PBEsol+DMFT run on MgMnSe2 (P-4m2), 3 GPa finished: largest lasting moment of a d shell in the paramagnet = 4.781 μB, largest instantaneous moment of a d shell = 4.804 μB
PBEsol+DMFT run on Rh3Co (Pm-3m) finished: largest lasting moment of a d shell in the paramagnet = 0.764 μB, largest instantaneous moment of a d shell = 1.672 μB, mass enhancement of the quasiparticles = 1.560
PBEsol+DMFT run on TaNbVN3 (P3m1), biaxially strained by +1.5% in the (0001) plane finished: largest lasting moment of a d shell in the paramagnet = 0.097 μB, largest instantaneous moment of a d shell = 1.693 μB, mass enhancement of the quasiparticles = 1.146
PBEsol+DMFT run on Mn3Ni2 (P4/mmm) finished: largest lasting moment of a d shell in the paramagnet = 3.523 μB, largest instantaneous moment of a d shell = 3.681 μB
PBEsol+DMFT run on BaSrLaFeO6 (F-43m) (remark: not the ground state) finished: largest lasting moment of a d shell in the paramagnet = 2.934 μB, largest instantaneous moment of a d shell = 3.187 μB
PBEsol+DMFT run on Ti5TaSb2 (P-4m2), uniaxially strained by -2% along [001] finished: largest lasting moment of a d shell in the paramagnet = 0.321 μB, largest instantaneous moment of a d shell = 1.687 μB, mass enhancement of the quasiparticles = 1.259
PBEsol+DMFT run on PdPt2AgO6 (Cmmm), +1.6% biaxial strain in the (001) plane finished: largest lasting moment of a d shell in the paramagnet = 0.000 μB, largest instantaneous moment of a d shell = 0.844 μB, mass enhancement of the quasiparticles = 1.000
PBEsol+DMFT run on TiCo5 (Cm), biaxially strained by +0.75% in the (010) plane finished: largest lasting moment of a d shell in the paramagnet = 0.512 μB, largest instantaneous moment of a d shell = 1.628 μB, mass enhancement of the quasiparticles = 1.769